Q: What does RPBE give for a single aluminum atom adsorbed on the Al/Cu-terminated (20-1) facet of C2/m-structured CuAl (ideal cut, cell with β = 125°) (remark: the same calculation in r2SCAN missed its lab check on pure metals' adatoms; another, rearranged cut of this plane is lower; this ideal face wouldn't be stable in equilibrium)?
A: The E_m∥, migration barrier in the [0-10] direction is 0.65 eV and the diffusion barrier E_m perpendicular to [0-10] is 1.19 eV.

Q: What does DFT-r2SCAN give for W_i diffusion in wurtzite AlN (path: the lowest for long-range travel within one plane, charge +2) (remark: not checked against measurements)?
A: The migration energy is 1.91 eV and the pressure derivative of the migration barrier, dE_m/dP is 6.7 Å³.

Task: estimate the DFT-r2SCAN result for Ni_i diffusion in o-HfO2 in No. 29 (path: the lowest for long-range travel along one line, charge 0) (remark: not checked against measurements).
Answer: migration energy 0.94 eV, pressure derivative of the migration barrier, dE_m/dP 4.2 Å³, slope of migration energy vs. tensile biaxial strain in the (001) plane -114 meV/% and slope of the hopping barrier versus tensile strain for uniaxial loading along [100] -77 meV/%

Task: estimate the DFT-r2SCAN result for Ta migration by the vacancy mechanism in NiAl in Pm-3m (on Ni's site, paired with a vacancy of Ni) (remark: not checked against measurements; an upper bound; activation energies built on it missed their lab check).
Answer: migration energy for three-dimensional diffusion 2.83 eV and peak energy of the highest impurity–vacancy exchange step, measured from the most strongly bound impurity–vacancy pair 1.60 eV

Q: What does HSE06 on r²SCAN geometries give for Cu_i diffusion in Ta2C in No. 164 (remark: not checked against measurements; a hybrid on so coarse a k-mesh is unreliable in a metal)?
A: The E_m in the (001) plane is 3.41 eV.

Q: What does RPBE give for the homoepitaxial Rh adatom on fcc Rh(111) (larger surface supercell with 150 sites in total, non-reconstructed) (remark: the same calculation in r2SCAN missed its lab check)?
A: The migration energy is 0.19 eV.

Task: estimate the DFT-PBEsol result for migration of the Se_Si–V_Si pair in 4H-SiC in No. 186 (path: the lowest for long-range travel within one plane, charge -2) (remark: not checked against measurements).
Answer: migration energy 5.22 eV

Task: estimate the r²SCAN+rVV10 result for diffusion of the Co self-interstitial in bulk CoSi2 (remark: the same calculation in r2SCAN missed its lab check).
Answer: E_m 2.74 eV

Task: estimate the RPBE result for Os–vacancy pair on the Si sublattice in OsSi in No. 221 (remark: the same calculation in r2SCAN missed its lab check on diffusion in compounds; uses lower magnetic states in which it wasn't relaxed).
Answer: migration energy 1.54 eV and activation energy for diffusion (formation + migration), stoichiometric crystal at 300 °C 6.05 eV

Task: estimate the DFT-PBEsol result for a silicon self-interstitial in Ta2Si in No. 140 (remark: the same calculation in r2SCAN missed its lab check on diffusion in compounds; a lower path may exist).
Answer: migration barrier perpendicular to the c axis 2.14 eV and basal-plane diffusion activation energy Q, E_f + E_m, stoichiometric composition at 300 °C 7.29 eV

Q: What does RPBE on r²SCAN geometries give for Cu_i diffusion in ZrN in No. 225 (remark: not checked against measurements)?
A: The migration energy for three-dimensional diffusion is 0.90 eV, the solution energy at the highest saddle point, relative to bulk Cu is 7.84 eV, the relative energy of the true interstitial configuration, referenced to the most stable configuration with the atom on a host site is 0.19 eV and the migration barrier for purely interstitial diffusion, without occupying a host lattice site is 0.71 eV.

Q: What does DFT-r2SCAN give for K_i diffusion in diamond cubic Si in No. 227 (path: the lowest for long-range travel, charge +1)?
A: The migration energy is 1.46 eV.

Task: estimate the RPBE result for a silicon self-interstitial in RhSi in No. 62 (remark: the same calculation in r2SCAN missed its lab check on diffusion in compounds; a lower path may exist).
Answer: activation energy for migration along [100] 1.28 eV and activation energy for diffusion along a (formation + migration), stoichiometric crystal at 300 °C 4.05 eV

Task: estimate the RPBE result for the Ti vacancy at the Si-terminated TiSi(100) surface (FeB structure) (bulk-terminated, minimum-surface-energy termination) (remark: the same calculation in r2SCAN missed its lab check on pure metals' adatoms; its lowest form is Si vacancy plus Ti vacancy plus Si adatom; a lower path may exist; a lower form of the defect may exist; uses lower magnetic states in which it wasn't relaxed; this ideal face wouldn't be stable in equilibrium).
Answer: E_m∥, migration barrier in the [010] direction 1.49 eV, sum of formation and migration energies for diffusion along [010], stoichiometric composition at 300 °C 2.40 eV, E_m along [010] (from the lowest metastable state on the path) 1.24 eV, relative saddle energy (path ∥ [010], unreconstructed defect taken as zero) 0.97 eV, diffusion barrier E_m perpendicular to [010] 3.60 eV and activation energy for diffusion perpendicular to [010] (formation + migration), stoichiometric crystal at 300 °C 4.50 eV

Q: What does DFT-PBEsol give for diffusion of the Si vacancy along the coincidence interface of C54 TiSi2(001) with Ti-terminated TiN(111) (interface built from 7 and 19 surface cells respectively, rotated 4.2° relative to each other, TiN strain components -3.1% and -3.6%, shortest cell edge a and longest c) (remark: the same calculation in r2SCAN missed its lab check; an idealized interface; not relaxed in its magnetic state; the interface was relaxed in a higher electronic state)?
A: The barrier height for diffusive migration along [110] is 0.97 eV, the migration barrier in the plane, perpendicular to [110] is 0.97 eV, the migration barrier along the easiest direction, referenced to bulk is 0.49 eV and the migration barrier in the easiest direction minus the bulk's, plus the segregation energy is -1.14 eV.

Task: estimate the HSE06 on r²SCAN geometries result for Cu_i diffusion in V2AlC in No. 194 (remark: not checked against measurements; a hybrid on so coarse a k-mesh is unreliable in a metal).
Answer: E_m in the (001) plane 0.73 eV

Q: What does optB86b-vdW on r²SCAN geometries give for Ti_i diffusion in MoSi2 in No. 139 (remark: not checked against measurements)?
A: The E_m in the (001) plane is 1.11 eV and the migration energy for three-dimensional diffusion is 2.83 eV.

Q: What does optB86b-vdW on r²SCAN geometries give for silver diffusing by the vacancy mechanism in W in No. 229 (on the W sublattice, in a pair with one W vacancy) (remark: not checked against measurements)?
A: The migration energy for three-dimensional diffusion is 1.76 eV, the peak energy of the highest impurity–vacancy exchange step, measured from the most strongly bound impurity–vacancy pair is 0.56 eV and the E_b(solute–vacancy), with E_b > 0 for attraction is 0.56 eV.

Q: What does RPBE give for aluminum–lutetium divacancy in Al2Lu in No. 227 (remark: the same calculation in r2SCAN missed its lab check on diffusion in compounds)?
A: The migration energy is 0.67 eV and the activation energy for diffusion (formation + migration), stoichiometric crystal at 300 °C is 3.64 eV.

Task: estimate the DFT-r2SCAN result for migration of the Si_Cu–V_Cu pair in fcc Cu (path: the lowest for long-range travel).
Answer: migration energy 0.77 eV

Task: estimate the PBEsol on r²SCAN geometries result for silver diffusing by the vacancy mechanism in Ta in No. 229 (on the Ta sublattice, in a pair with one Ta vacancy) (remark: not checked against measurements).
Answer: migration energy for three-dimensional diffusion 1.04 eV, peak energy of the highest impurity–vacancy exchange step, measured from the most strongly bound impurity–vacancy pair 1.04 eV and E_b(solute–vacancy), with E_b > 0 for attraction 0.31 eV

Q: What does DFT-r2SCAN give for Ni migration by the interstitial mechanism in Ta2N in P-31m (remark: not checked against measurements)?
A: The E_m in the (001) plane is 2.10 eV, the migration energy for three-dimensional diffusion is 3.02 eV and the solution energy at the highest saddle point, relative to bulk Ni is 5.37 eV.

Task: estimate the DFT-HSE06 result for F migration by the interstitial mechanism in rutile GeO2 in P42/mnm (path: the lowest for long-range travel along one line, charge -1) (remark: not checked against measurements).
Answer: migration energy 0.07 eV

Task: estimate the DFT-r2SCAN result for tantalum–silicon divacancy in TaSi2 in No. 180 (remark: this method missed its lab check on diffusion in compounds; a lower path may exist).
Answer: migration barrier perpendicular to the c axis 2.99 eV, basal-plane diffusion activation energy Q, E_f + E_m, stoichiometric composition at 300 °C 6.92 eV, activation energy for migration along [001] 2.99 eV and activation energy for diffusion along c (formation + migration), stoichiometric crystal at 300 °C 6.92 eV